Computed values

With PET-MAD-S 1.6 (machine-learned potential), we obtain for the point defect Cd_In (site 3 of 5) in triclinic Ga1 In5 P2 Sb4 (space group P1, No. 1) (site fraction 1/10) an energy of substitution of 0.50 eV.

With DFT-HSE06, we obtain for the point defect Zn_In in tetragonal In1 La4 Te3 (space group I4/mmm, No. 139) (site fraction 1/4) an energy of substitution of 0.85 eV.

With SOGGA, we obtain for the (010) surface of TiVO4 (space group Imm2) (7.5 Å film) a work function of 4.50 eV.

Calculations on the point defect V_Co^{0} in orthorhombic Co2 Ge1 N1 Sr1 (space group Cmcm, No. 63) (30-site supercell) with DFT-r2SCAN (remark: doubtful) yield an avg. 1NN radial relaxation around the defect (+ outward, − inward) of 0.283 Å and a largest displacement magnitude among host-lattice atoms of 0.284 Å.

With DFT-HSE06, we obtain for the point defect Sb_Si in tetragonal Ag2 O4 Si1 Zn1 (space group I-4, No. 82) (site fraction 1/4) a calculated widest band gap in the vicinity of the Fermi level of 1.343 eV and a calculated energy separation between the highest filled and lowest empty states of 0.000 eV.

With DFT-HSE06, we obtain for the (110) face of orthorhombic Cl1 F3 Pd1 Rb2 (space group Amm2, No. 38) (7.1-Å-thick slab) a calculated energy band gap of 4.02 eV.

With AM05, we obtain for S substituting for O (site 1 of 2) in CaCu2O4 (space group Pmna) (6.25% S) a calculated widest band gap in the vicinity of the Fermi level of 0.643 eV and a calculated energy separation between the highest filled and lowest empty states of 0.643 eV.

Calculations on the point defect Sn_Al in tetragonal Ag6 Al2 La1 (space group P4/mmm, No. 123) (site fraction 1/8) with DFT-PBEsol yield an energy of substitution of -0.23 eV.

Calculations on LaSnBi2 (space group C2/m) with DFT-PBEsol yield an a of 6.927 Å, a lattice parameter b of 6.937 Å, a c-axis lattice parameter of 4.815 Å, a mass per unit volume of 9.697 g/cm³, an average nearest-neighbor distance of 3.433 Å and an average distance from La to its 12 nearest neighbors of 3.446 Å.

With DFT-r2SCAN, we obtain for a neutral Si vacancy (8-fold site) in Sc3Si5 (space group P1) (32-atom cell) a largest displacement magnitude among host-lattice atoms of 0.157 Å.

With r2SCAN+SOC, we obtain for Au7Al3 (space group P63mc) a density of states within about 0.4 eV of the Fermi energy of 0.273 states/eV per atom.

Calculations on Cu4Ge2Se5S (space group P1) with HSE12s yield a directional harmonic mean hole mass ⟨1/mh*⟩⁻¹ of 0.274 m₀ and an excess enthalpy over a mechanical mixture of Cc Cu2GeSe3 and Cc Cu2GeS3 of 12.71 meV per atom.

With r2SCAN+SOC, we obtain for the (110) face of triclinic Ag13 In2 (space group P-1, No. 2) (7.8-Å-thick slab) a surface energy σ of 1.04 J m⁻².

With DFT-r2SCAN, we obtain for the (110) face of tetragonal Fe3 Mn2 Ni3 Pt2 (space group P4mm, No. 99) (3.7-Å-thick slab) (remark: not the ground state) an average nearest-neighbor distance of 2.468 Å, a z_max − z_min of the slab's atomic positions of 2.239 Å and a shortest interatomic distance of 2.333 Å.

Calculations on Pb substituting for Sn (site 1 of 2) in Mg3Sn2ZnO6 (space group Pm) (1 in 4) with r2SCAN+D3(BJ) yield an a of 3.748 Å, a lattice parameter b of 4.121 Å, a c-axis lattice parameter of 9.860 Å, a mean distance between the dopant and its 4 nearest neighbours of 2.413 Å and a lattice volume change on a per-atom basis of 0.763 %.

With DFT-HSE06, we obtain for K2HOBr (space group P21/m) a calculated energy band gap of 5.10 eV.